First-principles data

trigonal Cu4Co3Fe3 (P3m1), on the lattice of Fe3Co3Pd4 | vdW-DF2 | density of states within about 0.2 eV of the Fermi level 0.918 states/eV per atom | spin polarisation near the Fermi level -61.83 % | largest spin moment on one atom 2.625 μB